Calculated properties

When the band of the symmetric Ru-N stretch of NH2 bonded to two Ru (2 modes per cell) at the reacting site after the step N2H4 → NH2* + NH2* (N2H4 dissociates at its N-N bond) on adsorbate-free Ru(0001) (1.0 nm² supercell) is calculated with PBEsol (remark: not checked against measurements; the product may have lower forms), the infrared intensity (per cell, field normal to the surface) is 0.5 km/mol.

We ran r2SCAN+rVV10 on the reaction SiH2(g) + H* → SiH3* (insertion in a surface bond) at a surface Si atom on H-covered 3C-SiC(001)(2×1) (surface cell area 1.52 nm²) and found that its length of the new Si-Si bond in the product is 2.35 Å and its length of the new Si-H bond in the product is 1.49 Å.

When Al(N(CH3)2)2* + ZrBr4* → Al(N(CH3)2)2Br* + ZrBr3* at the Al-terminated D0_23-type ZrAl3(110) surface is calculated with harmonic transition-state theory on optB88-vdW//rev-vdW-DF2 (remark: the same calculation in rev-vdW-DF2 missed its lab check on barriers), the log10 of the forward rate constant in s⁻¹ (200 °C, per site at unit coverages) is 6.7, the log10 of the forward rate constant in s⁻¹ (300 °C, per site at unit coverages) is 7.8, the log10 of the forward rate constant in s⁻¹ (400 °C, per site at unit coverages) is 8.5 and the log10 of the backward rate constant in s⁻¹ (300 °C, per site at unit coverages) is 10.5.

When the first intermediate in the aqueous cleavage of the Si-O bond of SiF3-OSn(OH)3 (a cluster model of a silicate of Sn) by HF (3 further explicit waters, etchant at 1 mol/L, associative path; at this point: adduct) is calculated with B3LYP-D4/C-PCM, the Si-O distance (bond to the leaving group) is 1.624 Å.

When a bilayer of SnSSe (S-Sn-Se from the bottom) on SnS2 in AbC AbC stacking (sites lettered from the bottom, anions in capitals, strained to a common lattice) is calculated with LDA (remark: not checked against measurements), the interlayer spacing between the facing atomic planes is 2.689 Å, the electrostatic potential step (vacuum above minus below) is 297.3 mV, the interlayer shear mode of rigid layers is 24.4 cm-1 and the interlayer breathing mode of rigid layers is 31.9 cm-1.

When C2H4 on Al/Rh-terminated RhAl(110) with 4.0 preadsorbed Al(CH3) per nm² (1.01 nm² surface supercell) is calculated with RPBE//rev-vdW-DF2 (remark: the same calculation in rev-vdW-DF2 missed its lab check on clean surfaces; the layer rearranges into a lower form than its reference), the adsorption energy (negative if bound) is -0.18 eV and the change in adsorption energy from the clean surface (positive if weaker) is 0.28 eV.

When stepped Mo(321) with one Mo atom at a depth of 4.0 Å replaced by Nb is calculated with RPBE on rescaled rev-vdW-DF2 geometries (remark: the same calculation in rev-vdW-DF2 missed its lab check on pure metals), the substitution energy (Nb taken from solid Nb, Mo returned to solid Mo) is -0.37 eV.

When Tc_In in zinc-blende InP (total magnetic moment 1 μB for q = +1 and 0 μB for q = 0) is calculated with DD-r2SCAN (remark: such values missed their lab check), the emission width at 0 K (electron capture at charge +1) is 0.12 eV and the emission width at 0 K (hole capture at charge 0) is 0.11 eV.